Simulation summary

r2SCAN gives O-site vacancy in the amorphous phase of InGaZnO4 (mean of O bonded to 1 In and 2 Zn) (remark: a learned potential made the glass; not checked against measurements) an energy offset from the mean O site, q = +2 of -0.18 eV. r2SCAN predicts that O vacancy in amorphous In–Ga–Zn–O with a cation ratio In:Ga:Zn of 2:1:1 (averaged over O sites with O–In coordination number 4) (remark: a learned potential made the glass; not checked against measurements) has an energy offset from the mean O site, q = +2 of -0.02 eV.